Compound & Space group & Functional & Density of states within about 0.4 eV of the Fermi energy [states/eV per atom] \\
\hline
Sn1 Zr3 & No. 221 & rMS-RPBEl & 1.206 \\